DFT results

According to HSE, a neutral Ba-site vacancy in monoclinic BaCuCrTe3 (P21/m) (24-atom cell) (remark: doubtful: the moment doesn't fit the electron count, so bands are partly filled on this k-mesh) has a theoretical largest energy gap near the Fermi level of 0.298 eV, a theoretical occupied-unoccupied gap of 0.000 eV, a total spin magnetic moment of the cell of 11.51 Bohr magnetons and a largest local spin magnetic moment μ_spin of 3.441 Bohr magnetons.

According to mTASK, I on the S site (site 4 of 4) in monoclinic RbIn5S8 (C2/m) (1 in 16) has a theoretical largest energy gap near the Fermi level of 2.381 eV and a theoretical occupied-unoccupied gap of 0.000 eV.